Simulation summary

| crystal | space group | theory | result |
|---|---|---|---|
| SrGaH5 | Pnma | the study of doping limits (r2SCAN, against HSE06's band edges) | n-type dopability limit below the conduction-band minimum (CBM) 0.80 eV; p-type dopability limit above the valence band edge 2.39 eV |
| (11-22) La$_5$Ge$_3$ surface | P6$_3$/mcm, No. 193 | PBEsol | WF 3.10 eV |
| Zn$_8$(TeO)(O$_2$)$_7$ | R3, No. 146 | r2SCANh | computed E$_{gap}$ 2.87 eV |
| Sc$_2$CuSi | P2$_1$/m, No. 11 | r2SCAN+rVV10 | density 4.21 g/cm³; E$_{hull}$ (compound itself excluded from the hull) 41 meV atom⁻¹; cohesive energy per atom 4.93 eV/atom; total density of states (TDOS) at E$_F$ 0.60 per eV per atom |